When Ca on Al's site next to a vacancy of N in wurtzite AlN in P63mc (net spin 0 μB at charge 0 and 1 μB at charge -1) is calculated with r2SCAN + one-dimensional multiphonon theory with HSE06 coupling (remark: the carrier changes its orbital on the way; from an extrapolated curve; such values missed their lab check badly, and real capture can be far faster), the direct multiphonon electron capture cross-section at 300 K, charge state 0 is 4.7e-16 cm².
We ran B3LYP-D4/C-PCM on the reaction of Si(OH)<sub>3</sub>-OH with the HF<sub>2</sub>⁻ ion in water that breaks the Si-O bond (microsolvated by 4 extra waters, 1 mol/L etchant, associative route) (remark: this method missed its lab check) and found that its Gibbs free energy rise ΔG (25 °C, between the two barrier-defining points of ωB97M-V) is 53.3 kJ mol⁻¹.
We ran ωB97M-V/SMD//B3LYP-D4 on the aqueous cleavage of the Si-P bond of SiH2(OH)-PH2 (a cluster model of phosphorus-doped silicon) by F⁻ with NH4⁺ (associative reaction path, 1 M etchant as a preformed complex, 3 added explicit waters) (remark: this method missed its lab check; in ωB97M-V/SMD it lies below a neighboring minimum, so is no barrier from that side) and found that its ΔG(TS3, H transfer) vs. separated reactants at 25 °C is 26.3 kJ mol⁻¹.
When a Ge–P defect pair (GeSi–PSi) in β-silicon nitride (charge 0, spin 1/2, about C1 symmetry, nucleus: Si with 4 N at 1.66 to 1.74 Å, 2.99 Å from the atom with the most spin) is calculated with r2SCAN on HSE06 geometries (remark: this charge is never the stable one; the isotropic part lacks core polarization), the A<sub>iso</sub>(²⁹Si) is -42.7 MHz and the silicon-29 dipolar hyperfine coupling constant (A∥ − A<sub>iso</sub>)/2 is -4.09 MHz.